The (001) facet of CuNi (#141) (15.7 Å thick layer) was studied in HLE17, where its net magnetization equals 0.08 μB per atom. A neutral Sr antisite on the Hf site (Sr_Hf) in HfSrO₃ (#167) (40 atoms per supercell) was studied in GGA-PBEsol, where its total spin moment per cell equals 1.991 Bohr magnetons and its maximum local spin moment equals 0.223 Bohr magnetons. The (010) facet of InHg₂RbTe₄ (#23) (13.2 Å thick layer) was studied in mTASK, where its IP equals 5.76 eV. VLi₆SbO₈ (#3) was studied in r²SCAN, where its atomic volume equals 8.9 Å³ per atom. The (010) facet of ZnCu₂SiSSe₃ (#8) (11.5 Å thick layer) was studied in r²SCAN, where its IP equals 5.51 eV. Within r²SCAN, ZrPtAl (P-62c) is found to have a DOS within ~0.4 eV of E_F of 0.429 states/eV per atom. Within DFT-LDA, a (001) film of ZrTaSi (about 7 Å thick (on the ordered crystal's own axes), with Nb for the outermost Zr) is found to have a vacuum work function of 4.15 eV. Within PET-OMat-S (machine-learned potential), Mo substituting for W in Nb4W2RuCu (R-3m) (1 in 8) is found to have an energy of substitution of -0.25 eV. Sb substituting for Bi (site 1 of 2) in a sheet of SnGeBi4Te8 (25% Sb) was studied in HSE, where its calculated width of the largest electronic gap close to E_F equals 1.005 eV and its calculated electronic gap between occupied and empty levels equals 1.005 eV. Substitutional Cd on the Al site (Cd_Al) (5-fold site) in Al₃MgBa₂Ge₄ (#21) (1/9 substitution) was studied in r²SCAN, where its energy of substitution equals 0.01 eV. A neutral V-on-W antisite (8-fold site) in Ti2V2W3 (R-3m) (28-atom cell, from the pure elements) was studied in SOGGA (remark: doubtful: it includes the strain energy of another functional's geometry), where its E_form equals 0.32 eV. A neutral Te antisite on the Zr site (Te_Zr) in Zr₂N₂Te (#164) (30 atoms per supercell) was studied in r²SCAN, where its average nearest-neighbor outward relaxation at the defect site equals 0.018 angstrom and its max. displacement of host atoms equals 0.060 angstrom. Within MACE-MPA-0 (machine-learned potential), substitutional Si on the C site (Si_C) in Zr₂ScMgC (#123) (1/6 substitution) is found to have an energy of substitution of 1.76 eV. Within HSE, the (010) facet of Al₂InB₂As₅ (#8) (7.5 Å thick layer) is found to have a calculated minimum direct band gap of 1.520 eV. Substitutional Au on the Pt site (Au_Pt) (site 2 of 3) in AlPt₃ (#127) (1/24 substitution) was studied in HSE, where its energy of substitution equals 0.61 eV. TaInO₄ (#5) was studied in GGA-PBEsol, where its average electron effective mass equals 1.36 m0. Within GGA-PBEsol, Sn₂Zn₂Ag₄S₂Te₅I (#1) (two solute atoms near each other) is found to have a calculated electronic gap between occupied and empty levels of 0.036 eV. Within DFT-LDA, Ag₄Au₃Mg₂ (#12) is found to have a DOS within ~0.2 eV of E_F of 0.244 states/eV per atom. ZrNi2 (I4/mmm) was studied in GGA-PBEsol, where its DOS within ~0.4 eV of E_F equals 0.847 states/eV per atom. Within DFT-LDA, Zn2HgS3 (P1) is found to have an average electron effective mass of 0.17 m0. Within r²SCAN+D3(BJ), substitutional Sb on the Sn site (Sb_Sn) (site 3 of 5) in Sn₅CdO₆ (#1) (1/15 substitution) is found to have an average of the 4 shortest interatomic distances from the doping site of 2.093 angstrom. Within GGA-PBEsol, a neutral Fe vacancy in NbFeNiGa (F-43m) (32-atom cell) (remark: doubtful) is found to have an average nearest-neighbor outward relaxation at the defect site of -0.051 angstrom and a max. displacement of host atoms of 0.092 angstrom. Within r²SCAN, Ti9Al3C2N (P-3m1) is found to have a calculated VBM–CBM gap of 0.00 eV. Zr2NbSi2 (P4/mbm) was studied in HSE12s, where its DOS within ~0.4 eV of E_F equals 0.393 states/eV per atom.